1. cyclo[C(O)CCHCH₂CCHCHCH₂] surface species on rhodium (211): rev-vdW-DF2 shortest O–Rh bond length between adsorbate and surface 2.09 Å, shortest C–Rh bond length between adsorbate and surface 1.97 Å, length of the O–C bond in the adsorbed state 1.34 Å, max. C-C bond length (adsorbate) 1.54 Å